Computed values

| crystal | symmetry | method | states at the Fermi level per eV per atom of its element (Zr 4d) | states at the Fermi level per eV per atom of its element (Co 3d) | states at the Fermi level per eV per atom of its element (Zn 3d) |
|---|---|---|---|---|---|
| Zr<sub>4</sub>Co<sub>3</sub>Zn intermetallic | Pmm2, No. 25 | r²SCAN | 0.69 | 0.36 | 0.014 |